Calculated properties

| Formula | Space group | Case | Functional | Remark | Result |
|---|---|---|---|---|---|
| amorphous 2:1:3 indium-gallium-zinc oxide | - | Ga atom (bonded to 4 O; 3.29 Å from the defect) at an O vacancy (charge +2; the missing O was bonded to 1 Ga and 2 Zn; nearest metals Zn at 2.0 Å, Ga at 2.4 Å, Zn at 2.7 Å, Zn at 2.8 Å and Ga at 3.3 Å) | HSE06 on r²SCAN geometries | such values missed their lab check; a learned potential made the glass; includes a lasting rearrangement of the glass | quadrupole coupling C_Q of ⁷¹Ga 9.5 MHz |
| OH-terminated α-cristobalite SiO2(101) with 4.9 single Si-OH groups per nm² | - | band of the O-H stretch of weakly hydrogen-bonded OH bonded to Si (one mode per cell) at the reacting site after the step O-HfI3* + H → O-HfI2* + HI (earlier: HfI4 binds at O-H and loses I as HI), 1.6 nm² cell | PBEsol | the product may have lower forms | mean length of the stretching bonds 0.989 Å |
| cubic aluminum (Al) | #225 | Br interstitial migration | RPBE on rescaled r²SCAN geometries | not checked against measurements; the small cell strains the interstitial, raising its energy; the small cell strains the saddle, raising its energy; the barrier differs much at the rougher settings that chose the path | migration barrier for diffusion in three dimensions (without zero-point energy) 0.29 eV; migration barrier for diffusion in three dimensions (with zero-point energy from r2SCAN) 0.28 eV |
| OsAl | Pm-3m | W on Os's site | optB86b-vdW on r²SCAN geometries | not checked against measurements; may not be converged with the cell's size | solution energy (against bulk W and bulk Os) 1.10 eV |
| beta-gallium(III) oxide | - | Li_Ga–H_i, on the Ga site with 4 O neighbours at a mean 1.84 Å, net spin 1 μB at charge 0 and 0 μB at charge -1 | DD-r²SCAN | such values missed their lab check | vertical emission energy if radiative (electron capture at charge 0) 1.95 eV; vertical photoionization energy (electron release from charge -1) 4.70 eV |
| transition state for diffusion of C into the Si-terminated MnP-type RhSi(011) surface | - | axes b < a < c, 1.3 C atoms/nm², between its most stable site on the surface and that up to 2.15 Å deep | rev-vdW-DF2 | - | largest displacement of a host atom 0.90 Å; strain energy of the host lattice 2.21 eV |
| In at the symmetric Σ17 [001] tilt grain boundary with (530) boundary plane in bcc Mo | - | substituting for Mo 1.9 Å from the boundary plane, one solute atom per 0.87 nm² | r2SCAN | this method missed its lab check | segregation energy from a substitutional site in bulk Mo (negative if bound) -0.75 eV |
| amorphous 3:2:1 indium-gallium-zinc oxide | - | O atom (bonded to 2 Ga and 1 Zn; 3.57 Å from the defect) at an O vacancy (charge 0; the missing O was bonded to 1 In, 2 Ga and 1 Zn; nearest metals Ga at 1.8 Å, In at 1.8 Å, Zn at 2.5 Å, Ga at 2.5 Å and Ga at 3.5 Å) | HSE06 on r²SCAN geometries | such values missed their lab check; a learned potential made the glass | quadrupole coupling C_Q of ¹⁷O 3.92 MHz |
| SiH2I2 adsorbed on Ru/Si-terminated CsCl-type RuSi(110) precovered with 14.4 Si per nm² | - | 0.97 nm² cell | rev-vdW-DF2 | - | I-Si bond length within the adsorbate 2.46 Å; Si-H bond length within the adsorbate 1.49 Å |
| monoclinic hafnia | #14 | Sc_Hf–Ta_Hf, in its lowest form at each charge | HSEsol | the supercell may bias an open shell's anisotropy; not checked against measurements | lowest principal value of the elastic dipole (positive if it expands the crystal) (charge +1, Fermi level at the valence band top) -9.1 eV; middle principal value of the elastic dipole (positive if it expands the crystal) (charge +1, Fermi level at the valence band top) -4.5 eV; highest principal value of the elastic dipole (positive if it expands the crystal) (charge +1, Fermi level at the valence band top) -2.9 eV |
| the transition state of the gas-phase protolysis SiH3N(CH3)2 + CH3C(O)OH → SiH2(N(CH3)2)(OC(CH3)(O)) + H2 | - | singlet path | ωB97X-D3(BJ) | - | H-H distance (forming bond) 1.06 Å; H-H Mayer bond order (forming bond) 0.38 |
| gaseous NHMe | - | name: methylaminyl radical | binary-encounter-Bethe (BEB) theory on Hartree-Fock orbitals with an ωB97M-V threshold | not checked against measurements; its ionization threshold is unsure | total electron-impact ionization cross section at 12 eV 0.102 Å²; total electron-impact ionization cross section at 15 eV 0.462 Å² |
| clean Rh(111) surface | - | F atom (in F5W; bonded to W; F-W 1.89 Å) of the adsorbed product of the step WF6 → WF5* + F*, coverage 1.01 per nm² | r²SCAN on r²SCAN+rVV10 geometries | the product may have lower forms | Bader charge of F (ground state) -0.59 e |
| GaN in the NaCl (B1) structure containing 12.5% zinc and 12.5% tin on the metal sites | - | stress-free, one quasi-random Ga36Zn6Sn6N48 cell | r²SCAN+rVV10 | - | effective coordination number of N 5.9; mean bond length of N 2.131 Å |
| Br-covered Si(001)-2×1 | - | neutral Te atom on Si's site, 2.36 nm² cell | r²SCAN+rVV10 | this method missed its lab check | segregation energy from the ninth atomic layer to the top atomic layer (negative if favourable) -1.10 eV; segregation energy from the ninth atomic layer to the second atomic layer (negative if favourable) -0.47 eV; segregation energy from the ninth atomic layer to the third atomic layer (between the dimer rows) (negative if favourable) -0.03 eV; segregation energy from the ninth atomic layer to the fourth atomic layer (between the dimer rows) (negative if favourable) -0.13 eV; segregation energy from the ninth atomic layer to the fourth atomic layer (under a dimer row) (negative if favourable) 0.02 eV; segregation energy from the ninth atomic layer to the sixth atomic layer (negative if favourable) 0.02 eV |
| an O vacancy near the interface of Al2O3 on GaN(0001) | - | 4.8 Å into the amorphous Al2O3 from interface 1, the Ga face, (0001), of GaN against Al2O3 | TASK | one site in one model; a metastable level in HSE06; the same calculation in HSE06 missed its lab check | transition level above valence band of GaN (+1/0) 1.34 eV |
| t-Hf0.5Zr0.5O2 (space group P42/nmc) with 3.12% Sr on cation sites, 1.56% compensating V_O and 1.56% uncompensated V_O, each per O site | - | stress-free, one quasi-random Zr16Hf15SrO62 cell | r2SCAN | the same calculation in r2SCAN+rVV10 missed its lab check; the tetragonal cell is distorted, and is tetragonal only on average; linear only in small fields | mean static permittivity (at fixed strain) 34.5; lowest principal static permittivity (at fixed strain) 23.9; middle principal static permittivity (at fixed strain) 34.1; highest principal static permittivity (at fixed strain) 45.6 |
| elementary step CCHCHCHO* + * → CHCHCHC* + O* on Pt(111) | - | - | rev-vdW-DF2 | - | C-O distance in the transition state (breaking bond) 2.26 Å; magnitude of the transition state's imaginary frequency (rigid slab) 256 cm-1; net Bader charge on the adsorbate in the transition state -0.70 e; zero-point correction to the forward barrier -0.05 eV |
| zinc blende boron phosphide | - | Al_i, charge +2, 1 unpaired electron, no free-carrier scattering, 1e20 defects/cm³ | PBEsol (partly with r²SCAN force constants) + T-matrix and Boltzmann transport | the same calculation in r2SCAN missed its lab check on dopants that give free carriers; leaves out scattering by the defect's spin or reorientation; from a small supercell, whose images affect the defect strongly; sensitive to a small gap between the defect's levels | mean phonon-defect scattering rate (1.5 THz) 0.062 ns⁻¹; mean phonon-defect scattering rate (2 THz) 0.21 ns⁻¹; mean phonon-defect scattering rate (3 THz) 1.3 ns⁻¹; mean phonon-defect scattering rate (4 THz) 5.9 ns⁻¹; mean phonon-defect scattering rate (6 THz) 89 ns⁻¹; mean phonon-defect scattering rate (8 THz) 130 ns⁻¹ |
| V_O + N near the interface of a-HfO2 on a-InGa3Zn2O8 | - | 1.0 Å into the amorphous HfO2 from interface 1 | TASK | one site in one model; the defect moves or rebonds away from this site; includes a wider rearrangement of the stack; the same calculation in HSE06 missed its lab check | transition level above valence band of amorphous InGa3Zn2O8 (+5/+4) 1.43 eV; transition level above valence band of amorphous InGa3Zn2O8 (+4/-1) 1.57 eV |
| amorphous InGaZnO4 (cooled at 270 K/ps) | - | O atom (bonded to 4 Zn; 2.90 Å from the defect) at an O vacancy (charge +2; the missing O was bonded to 1 In, 1 Ga and 1 Zn; nearest metals Zn at 1.9 Å, In at 2.2 Å, Zn at 2.5 Å, Ga at 3.1 Å and Zn at 3.4 Å) | r2SCAN | not checked against measurements; a learned potential made the glass; includes a lasting rearrangement of the glass; without the cell's charged background, about 0.2 eV higher per unit of positive charge; with the core hole its sign may differ | initial-state O 1s binding-energy shift (relative to its element's mean in the defect-free film) -0.10 eV; initial-state O 1s binding-energy shift (relative to the same atom without the defect) 0.18 eV |
| cubic platinum dialuminide (PtAl2) | #225 | vacancy-assisted Co migration, on Al's site, paired with a vacancy of Al | optB86b-vdW on r²SCAN geometries | the same calculation in r2SCAN missed its lab check | activation energy of diffusion at a fixed vacancy concentration 1.00 eV |
| N-on-O substitutional defect near the amorphous SiO2/amorphous InGaZnO4 heterointerface | - | 5.5 Å into the amorphous SiO2 from interface 1, at a site bonded to 2 Si | TASK | one site in one model; includes a wider rearrangement of the stack; not converged with the cell's size; an unsure charge correction; the same calculation in HSE06 missed its lab check | transition level above valence band of amorphous InGaZnO4 (+3/+2) 0.46 eV |
| bare m-ZrO2(-111) surface | - | surface Zr atom (bonded to 6 O, and to S of the adsorbate; 1.1 Å below the adsorbate-free surface's top heavy atom) beside intact adsorbed H2S, coverage 0.75 per nm² | HSE06 ΔSCF on r²SCAN+rVV10 geometries | its lab check passed, but had no case like this; its calibration, in a metal, may not carry over; at best metastable, as a reacted form is lower; less sure for a transition metal in a compound | core-level Zr 3d5/2 binding energy (from the vacuum level of the adsorbate-free surface, calibrated to one measured line) 186.93 eV |
| HZO (HfZrO4) | #7 | Al_Zr–H_i, net spin 0 μB at charge 0 and 1 μB at charge -1 | r²SCAN + one-dimensional multiphonon theory with HSE06 coupling | one charge is never the lowest (negative U); one charge would lose its carrier to a band; from an extrapolated curve; such values missed their lab check badly, and real capture can be far faster | direct multiphonon capture cross-section at 300 K (electron capture at charge 0) 1.6e-18 cm² |
| reaction Co(acac)3(g) + 2 SiH3CH3(g) → CoSi2(s) + 11/5 CH2CCCCH2(g) + 6 CO(g) + 121/10 H2(g) | - | acac: acetylacetonate | r²SCAN+rVV10//rev-vdW-DF2 | this method missed its lab check, putting depositions too far uphill | electronic reaction energy 20.89 eV; reaction free energy with each gas at 1 bar (200 °C) 6.67 eV; reaction free energy with each gas at 1 bar (300 °C) 4.26 eV; reaction free energy with each gas at 1 bar (400 °C) 1.83 eV |
| the third transition state in the aqueous cleavage of the Si-Si bond of SiF3-SiH2SiH3 (a cluster model of silicon) by OH⁻ | - | 3 further explicit waters, etchant at 1 mol/L, associative path; at this point: Si-Si breaks | B3LYP-D4/C-PCM | - | Si-Si distance (bond to the leaving group) 3.272 Å; magnitude of the imaginary frequency 121 cm-1 |
| amorphous In-Ga oxide (In:Ga = 1:5) | - | O atom (bonded to 3 Ga; 2.88 Å from the defect) at an O vacancy holding two H (charge +2; as one H on metal and a hydroxyl; the missing O was bonded to 3 Ga; nearest metals Ga at 1.8 Å, Ga at 2.1 Å, Ga at 2.1 Å, Ga at 3.1 Å and Ga at 3.6 Å) | LAK on r²SCAN geometries | such values missed their lab check; a learned potential made the glass | quadrupole coupling C_Q of ¹⁷O 5.19 MHz |
| diamond cubic silicon | #227 | S_Si–Se_Si, charge +1, C3v symmetry | r2SCAN | - | mean distance from S to 3 Si neighbours (for the defect's S, 64-site cell, one k-point) 2.287 Å; net spin moment 1 μB |
| reaction Ru(cymene)(chd)* → Ru(cymene)* + chd* on Ru(0001) precovered with 5.0 O per nm² | - | 1.59 nm² cell, chd: 1,3-cyclohexadiene, cymene: p-cymene | harmonic transition-state theory on RPBE//rev-vdW-DF2 | the barrier may be too high, as the path starts above the reactants' lowest state; the path may rise further; only an estimate, as no saddle converged; may be too fast, as any rise to the separated fragments isn't counted; the reactant is unbound in this method, so this means little | log10 of the forward rate constant in s⁻¹ (200 °C) -9.0; log10 of the forward rate constant in s⁻¹ (300 °C) -5.1; log10 of the forward rate constant in s⁻¹ (400 °C) -2.4 |
| gaseous Mg(OH)(acac) | - | name: (acetylacetonato)(hydroxo)magnesium | binary-encounter-Bethe (BEB) theory on Hartree-Fock orbitals with an ωB97M-V threshold | not checked against measurements | electron-impact ionization rate coefficient (Maxwellian electrons, kT = 2 eV) 3.4e-16 m³/s; electron-impact ionization rate coefficient (Maxwellian electrons, kT = 3 eV) 2.7e-15 m³/s; electron-impact ionization rate coefficient (Maxwellian electrons, kT = 5 eV) 1.9e-14 m³/s; electron-impact ionization rate coefficient (Maxwellian electrons, kT = 10 eV) 1e-13 m³/s |
| HfO2 on In-terminated InP(001) | - | interstitial H (charge +1; at the interface; nearest its centre are H at 0.0 Å, O at 1.0 Å and In at 2.6 Å) in a stack | PBEsol on HSE06 geometries | atoms' shifts narrowly missed their lab check; one small model of the interface | initial-state O 1s binding-energy shift caused by the defect (one atom 1.0 Å from the defect's centre) 1.37 eV; initial-state In 3d binding-energy shift caused by the defect (mean over 2 atoms 2.6 Å from the defect's centre) 0.37 eV; initial-state O 1s binding-energy shift caused by the defect (one atom 2.7 Å from the defect's centre) 0.18 eV; initial-state Hf 4f binding-energy shift caused by the defect (one atom 2.9 Å from the defect's centre) 0.25 eV; initial-state P 2p binding-energy shift caused by the defect (one atom 2.9 Å from the defect's centre) 0.20 eV; initial-state O 1s binding-energy shift caused by the defect (one atom 2.9 Å from the defect's centre) 0.19 eV |